First-principles data

Formula & Space group & Case & Method & Remark & Result \\
\hline
HfZrO4 & Pc & vacancy of Zr, an ordered alloy, in its lowest form at each charge & DD-r2SCAN & not checked against measurements & transition level above valence band (-2/-4) 2.24 eV; pressure coefficient of the transition level's height above the valence band (-2/-4) 15 meV/GPa; pressure coefficient of the transition level's depth below the conduction band (-2/-4) -1 meV/GPa \\
Hf2CuSi4 & Cmcm, no. 63 & r²SCAN geometry, c < a < b setting & r2SCAN & - & ballistic conductance per area (across the (111) plane) 0.352 ×10¹⁵ S/m² \\
a free-standing (100) film of 8 cation layers cut from tetragonal (P42/nmc) HfO2 & - & indexed on a 3.6 × 3.6 × 5.2 Å cell, with 1 NH3 taken up on each face per 37 Å² cell & r2SCAN+rVV10 & not checked against measurements; it may have no barrier to the lower form; only metastable & change from the bulk in the spacing between cation layers 1 and 2 (counted from the surface, mean of both faces) -21.1 %; change from the bulk in the spacing between cation layers 2 and 3 (counted from the surface, mean of both faces) 16.3 %; change from the bulk in the spacing between cation layers 3 and 4 (counted from the surface, mean of both faces) -10.2 %; change from the bulk in the spacing between cation layers 4 and 5 (counted from the surface, mean of both faces) 10.4 % \\
wurtzite-structure AlN with 16.7% of its cation sites occupied by In & - & (0001) film, biaxial strain ε = +2%, one Al40In8N48 quasirandom cell, lowest-lying unconstrained +P to −P path found, 48 f.u. & r2SCAN+rVV10 & not checked against measurements & switching barrier 84.6 meV per formula unit \\
the reaction WOF4* + AlH2* → WOF3* + AlH2F* on W(110) & - & - & harmonic transition-state theory on optB88-vdW//rev-vdW-DF2 & the same calculation in rev-vdW-DF2 missed its lab check on barriers & log10 of the forward rate constant in s⁻¹ (200 °C, per site at unit coverages) 9.4; log10 of the forward rate constant in s⁻¹ (300 °C, per site at unit coverages) 9.9; log10 of the forward rate constant in s⁻¹ (400 °C, per site at unit coverages) 10.2; log10 of the backward rate constant in s⁻¹ (300 °C, per site at unit coverages) -5.4 \\
an extra In atom in amorphous Al3O3N & - & charge +1, mean over cells & DD-PBE0 on r2SCAN geometries & not checked against measurements; a learned potential made the glass & barrier to migrate 10 Å from its lowest site 3.62 eV \\
Pd2Si & P-62m & (0001) surface, outer planes as cut: Pd3Si2/Pd3Si/Pd3Si2/Pd3Si at depths of 0.0/1.7/3.5/5.2 Å & rev-vdW-DF2 & not checked against measurements & surface energy (at mid-range chemical potentials) 1.6 J/m²; surface energy (Si-poor limit) 1.7 J/m²; surface energy (Si-rich limit) 1.5 J/m² \\
zinc-blende InAs & F-43m & Pt on In's site & r2SCAN+rVV10 with HSE06 band edges & spin-orbit coupling matters here, and is left out; less sure for a partly filled d or f shell; this method missed its lab check & transition level above valence band (+1/0) 0.30 eV; transition level below conduction band (+1/0) 0.13 eV \\
the Σ9 (5 5 11)/(1 1 13)[1-10] asymmetric tilt grain boundary in fcc Rh & - & - & RPBE & the same calculation in r2SCAN missed its lab check; may depend on the cell's size & grain boundary energy 1.065 J/m² \\
pristine Cu(111) & - & Hf(NO3)4 adsorbed on a full inhibitor layer of butanethiol (bound by BuSH → C4H9S* + ½ H2; 6.1 per nm²), less one molecule per cell,, 1.48 nm² supercell & r2SCAN+rVV10 & the adsorbed precursor is ionized, so this holds only at about one per cell & shortest distance from the molecule's O to an inhibitor's H 2.44 Å; height of the precursor's Hf above the undisturbed layer's top heavy atom 1.5 Å; net Bader charge of the adsorbed molecule -0.42 e \\
gaseous RhHF2 & - & - & r2SCAN-D4//PBE0-D3(BJ) & - & energy of the broken-symmetry singlet relative to the triplet 31.3 kJ/mol \\
gaseous GeH3(OMe)⁻ & - & doublet, anion of: methoxygermane & ωB97X-D3(BJ) & the ion is at best metastable & largest H-Ge-O angle 163 degrees \\
Pd3Be & Cmcm, no. 63 & r2SCAN cell and atomic positions, with b > c > a & PBEsol + Boltzmann transport with a constant mean free path & the same calculation in r2SCAN missed its lab check & ordinary weak-field Hall coefficient at 295 K (negative if electron-like) (field along a) -1.62 ×10⁻¹⁰ m³/C; ordinary weak-field Hall coefficient at 295 K (negative if electron-like) (field along b) -2.27 ×10⁻¹⁰ m³/C; ordinary weak-field Hall coefficient at 295 K (negative if electron-like) (field along c) -1.27 ×10⁻¹⁰ m³/C; ordinary weak-field Hall coefficient at 295 K (negative if electron-like) (averaged over directions) -1.72 ×10⁻¹⁰ m³/C \\
gallium monoarsenide & - & F_As, charge +1, spin 1/2, about Cs symmetry, nucleus: As with 4 Ga at 2.44 to 2.46 Å, 2.45 Å from the atom with the most spin, mean of 2 alike & r2SCAN on HSE06 geometries & this charge is never the stable one & quadrupole coupling eQVzz/h of ⁷⁵As 17.3 MHz; net spin on the atom (in its Voronoi cell) 0.057 electrons \\
Ti adatom on free-standing N-doped monovacancy graphene, with the 3 atoms around the C vacancy replaced by N & - & - & r2SCAN+rVV10 & this method missed its lab check & binding energy (at its deepest site, against the free atom, positive if bound) 6.06 eV; energy relative to the free atom (at the transition state for passing through) -3.77 eV; energy relative to bulk Ti (at its deepest site) -1.18 eV; energy relative to bulk Ti (at the transition state for passing through) 1.10 eV; energy relative to an adatom on the pristine sheet (at its deepest site) -4.56 eV; energy relative to an adatom on the pristine sheet (at the transition state for passing through) -2.27 eV \\
methylated amorphous SiO2 (a model of SiOCH), with 2.8 Si-CH3 and 1.4 OH per nm² & - & bis(ethylcyclopentadienyl)ruthenium adsorbed on a full inhibitor layer of acetic acid (bound by AcOH + OH* → C2H3O2* + H2O; 0.7 per nm²), 1.45 nm² cell & ωB97M-V//r2SCAN+rVV10 & not checked against measurements; one patch of a glass that a learned potential made; the slab may have a lower form & molecular adsorption energy (negative if bound) -0.79 eV \\
pristine Pt(111) & - & reaction Ru(tmm)(CO)3 → Ru(tmm)(CO)2* + CO* (Ru(tmm)(CO)3 = tricarbonyl(trimethylenemethane)ruthenium) at a full inhibitor layer of acetylacetone (enol) (bound by Hacac → C5H7O2* + ½ H2; 2.4 per nm²), 1.67 nm² supercell, gas pressure 10 Pa & transition-state theory on rev-vdW-DF2//r2SCAN+rVV10 & not checked against measurements; a higher saddle may lie on the way; from a constrained structure, not a true saddle; with estimated vibrations & log10 of the net rate per site in s⁻¹, ignoring competing reactions (150 °C) -29.3; log10 of the net rate per site in s⁻¹, ignoring competing reactions (250 °C) -24.1; log10 of the net rate per site in s⁻¹, ignoring competing reactions (350 °C) -20.5 \\
gas-phase reaction Zn(iPr)2 + H2O → Zn(iPr)(OH) + C3H8 & - & - & transition-state theory on r2SCAN-D4//PBE0-D3(BJ) & not checked against measurements; the barrier from the reactants' complex may be much higher & log10 of the rate per molecule in s⁻¹ under 100 Pa of the co-reactant (200 °C) -4.4; log10 of the rate per molecule in s⁻¹ under 100 Pa of the co-reactant (300 °C) -3.2; log10 of the rate per molecule in s⁻¹ under 100 Pa of the co-reactant (400 °C) -2.3 \\
amorphous In2O3 & - & O atom (bonded to 4 In; 3.76 Å from the defect) at interstitial H (charge -1; as a hydroxyl; nearest metals In at 2.2 Å, In at 2.4 Å, In at 2.5 Å, In at 3.0 Å and In at 3.4 Å) & HSE06 on r2SCAN geometries & such values missed their lab check; a learned potential made the glass; it may ionize in a larger cell; metals trap two of the electrons, and in HSE06 such forms are almost never as stable as charge +1; the sign means little, as η is near 1 & quadrupole coupling C_Q of ¹⁷O 2.52 MHz \\
D011 Al3Ni & - & monocrystalline with (111) top facet, current flow in the plane of that facet and normal to [10-1], zero surface specularity & r2SCAN + a Boltzmann size-effect model & not checked against measurements; its bulk resistivity comes from a calculation that missed its lab check & square-wire resistivity at 295 K (5 nm wide) 35.9 μΩ cm; square-wire resistivity at 295 K (10 nm wide) 24.7 μΩ cm; square-wire resistivity at 295 K (20 nm wide) 18.7 μΩ cm \\
hydrogenated amorphous silicon carbon nitride (SiCN:H) with 21 at.% H (model composition Si46N32C26H28) & - & one Kr atom, bottleneck in one cell, ring of 6 Si + 3 C + 3 N, center 0.7 Å from the closest atom of the pristine glass, closest contact d(Kr–H) = 2.34 Å & rev-vdW-DF2 on r2SCAN+rVV10 geometries & not checked against measurements; the glass is a bond-switching model; bonds of the glass change & barrier to permeation (highest point of the easiest path through the glass, relative to the free gas) 5.23 eV \\
gas-phase protolysis MoH2Cp2 + N2H4 → MoH(NH2NH)Cp2 + H2 & - & - & ωB97M-V//ωB97X-D3(BJ) & this method missed its lab check on transition metals' reaction enthalpies & reaction enthalpy at 298 K 51.8 kJ/mol; Gibbs energy of reaction at 100 °C and 1 bar 65.8 kJ/mol; Gibbs energy of reaction at 200 °C and 1 bar 69.2 kJ/mol; Gibbs energy of reaction at 300 °C and 1 bar 72.1 kJ/mol; Gibbs energy of reaction at 400 °C and 1 bar 74.7 kJ/mol \\
amorphous In-Ga-Zn oxide (In:Ga:Zn = 1:1:2) & - & O atom (neighbours Ga at 1.87 Å (which has 4 O), Zn at 1.96 Å (4 O), Zn at 1.99 Å (4 O), Zn at 2.12 Å (4 O); 3.94 Å from the defect) at an O vacancy (charge +2; the missing O was bonded to 2 In and 2 Zn; nearest metals In at 2.0 Å, Zn at 2.4 Å, In at 2.5 Å, Zn at 3.2 Å and Zn at 3.3 Å) & r2SCAN ΔSCF & not checked against measurements; a learned potential made the glass; includes a lasting rearrangement of the glass; without the cell's charged background, about 0.2 eV higher per unit of positive charge & core-level O 1s binding-energy shift (relative to its element's mean in the defect-free film) 0.83 eV \\
(110)-oriented Rh2Si surface & Pnma, no. 62 & outer planes as cut: Rh/Rh/Rh/Rh at depths of 0.0/0.4/0.6/1.0 Å, axes: 5.5 × 3.9 × 7.4 Å & optB88-vdW//rev-vdW-DF2 & not checked against measurements & surface energy (at mid-range chemical potentials) 2.5 J/m² \\
amorphous InGaZnO4 generated with a cooling rate of 3 K/ps & - & Zn atom (bonded to 4 O; 3.53 Å from the defect) at an O vacancy (charge 0; the missing O was bonded to 2 Ga and 2 Zn; nearest metals Ga at 1.5 Å, Zn at 1.8 Å, Zn at 1.9 Å, Ga at 2.4 Å and Zn at 3.5 Å) & LAK on r2SCAN geometries & such values missed their lab check; a learned potential made the glass & quadrupole coupling C_Q of ⁶⁷Zn -31.4 MHz \\
titanium(III) nitride & Fm-3m, no. 225 & uniaxial strain ⊥ (111), zero transverse strain & RPBE & past the first instability in r2SCAN & true tensile stress (at 51% tensile strain) 87.1 GPa \\
Cu2O(100) with 5.6 bridging OH per nm² (a model of copper's native oxide) & - & reaction O-H* + AlMe2(OiPr) → O-AlMe2* + iPrOH (AlMe2(OiPr) = isopropoxodimethylaluminium), 1.43 nm² cell & rev-vdW-DF2//r2SCAN+rVV10 & not checked against measurements & reaction energy (from the separated reactants to the adsorbed products) -1.77 eV; reaction energy (from the separated reactants to the separated products) -0.61 eV; desorption energy of the gaseous product 1.17 eV \\
elemental silicon & Fd-3m, no. 227 & cleavage along a (100) plane doped with In at Si sites, 1 In per 4 primitive in-plane unit cells (planar density 1.69 × 10¹⁴ cm⁻²), electrically neutral cell, fracture plane between layers initially 1.36 Å apart & HSE06 on r2SCAN geometries & not checked against measurements & change in the relaxed work of separation per In atom (its segregation energy from the crystal to the new surface, negative if it embrittles) -1.72 eV; relative change in the relaxed work of separation (from the pure crystal's) -16.2 %; relaxed work of separation (both faces together) 2.40 J/m² \\
otherwise H-covered Si(110) & - & reaction SiH3* → SiH* + H2(g) (elimination from an adsorbed fragment; the group's H leaves with one of its own H atoms) at two bonded surface atoms (Ge-SiH3 and Ge-H), 1.25 nm² cell & rev-vdW-DF2//r2SCAN+rVV10 & not checked against measurements & reaction energy (to the separated products) 1.81 eV; reaction energy (to the adsorbed products, before desorption) 1.75 eV; desorption energy of the gaseous product 0.06 eV \\
water-solvated [PtCl4(H2O)2] complex & - & S = 0 state in an octahedral environment & ωB97M-V/SMD//B3LYP-D4 with 12 explicit outer waters & - & total intrinsic atomic orbital charge on the outer waters 0.34 e \\
wet-chemical Ge-H bond oxidation by aqueous H2O2 in a GeH(SiH3)2-H cluster representing SiGe & - & extra explicit H2O: 3, etchant: 1 mol/L, mechanism: one-step oxidation & ωB97M-V/SMD//B3LYP-D4 & this method missed its lab check & electronic energy of the reactant complex relative to the separated reactants -19.6 kJ/mol; electronic energy of the product complex relative to the separated reactants -386.3 kJ/mol \\
CH3CH(CH3)NC(CH3)N on the mixed aluminum/nickel-terminated NiAl (110) surface & - & - & optB88-vdW//rev-vdW-DF2 & the same calculation in rev-vdW-DF2 missed its lab check & formation energy (against CH4(g), NH3(g) and H2(g)) 3.25 eV \\